crystal; space group; system; functional; remark; outward displacement relative to the bulk-terminated position, lower of 2 distinct values [Å]; displacement along the surface normal from the bulk site, outward positive, maximum of 2 distinct values [Å]; Δr_∥ from the bulk site, lowest of 2 distinct values [Å]; in-plane shift from the bulk-terminated position, upper of its 2 distinct values [Å]; net Bader charge, the lower of its 2 different values [e]; Bader atomic charge (maximum of 2 unique values) [e]
Ga₂O₃ (gallium oxide); C2/m, #12; (111)-oriented surface, β-gallia-type structure, axes b < c < a, β = 104°, 17.9 Å slab, relaxed in the 1×1 cell, cut between atomic planes 1.16 Å apart, with O outermost on both sides, on one of the slab's two faces, for the outermost O atom; DFT-r2SCAN; a lower structure may be missing; 0.18; 0.20; 0.24; 0.33; -1.25; -1.24